Calculated properties

Pd3Te3Se (space group Cm) by HISS -> V/N 22 Å3/atom
fluorite-type Al$_{2}$Pt (space group Fm$\bar{3}$m), W-on-Pt substitution, 1 in 8 by r2SCAN -> substitutional energy 5.3 eV
CoPt$_{3}$ (110) (space group Pmmm), 8.8 Å film by LDA -> near-Fermi-level density of states (DOS, window half-width ≈ 0.2 eV) 1.425 states/eV per atom, degree of spin polarisation around E$_{F}$ -29.12 %, largest local spin magnetic moment μ$_{spin}$ 1.969 μB
infinite-layer CuO$_{2}$Sr by AM05 -> near-Fermi-level density of states (DOS, window half-width ≈ 0.4 eV) 0.261 states/eV per atom
N$_{2}$Nb$_{3}$ (10$\bar{1}$1) (space group R$\bar{3}$c), 8.7 Å film by PBEsol -> specific surface energy 2.7 J/m^2
Ba$_{3}$Ca (11$\bar{2}$0) (space group P$\bar{6}$m2), 4.2 Å film by r2SCAN (remark: doubtful: a label or description may not fit the structure that was computed) -> WF 2.3 eV
CoRu$_{4}$Ta$_{2}$Ti$_{3}$ (110) (space group P4mm), 8.6 Å film by LDA -> near-Fermi-level density of states (DOS, window half-width ≈ 0.2 eV) 0.749 states/eV per atom
CdMgTe$_{2}$ (11$\bar{2}$0) (space group R3m), 6.9 Å film by r2SCAN -> specific surface energy 0.3 J/m^2
Ga$_{2}$Ni$_{5}$Sb (space group I4/mmm) by PBEsol -> near-Fermi-level density of states (DOS, window half-width ≈ 0.4 eV) 0.526 states/eV per atom
In4HgSe3 (space group Pmn21) by PET-OMat-S (machine-learned potential) (remark: without LO-TO splitting) -> highest phonon wavenumber at q = 0 (without LO–TO splitting) 163 cm-1
CdZnSiO4 (space group Cm), neutral Zn vacancy (6-fold site), 28-atom cell, from the pure elements by BLYP+D3 (remark: doubtful: it includes the strain energy of another functional's geometry) -> formation energy E$_{f}$ 5.0 eV
Ba$_{2}$Hf$_{2}$O$_{7}$Sr (space group I4/mmm), La-on-Ba substitution, 1 in 4 by HSE06 (remark: doubtful: it includes the strain energy of another functional's geometry) -> substitutional energy 1.1 eV